Calculated properties

With HISS, we obtain for near-interface oxygen vacancy in a-ZrO2/a-Al2O3 (4.1 Å into the amorphous Al2O3 from interface 1, at a site bonded to 3 Al) (remark: one site in one model; includes a wider rearrangement of the stack; not converged with the cell's size; the same calculation in HSE06 missed its lab check) a +1/0 CTL referenced to the VBM of amorphous ZrO2 of 5.01 eV.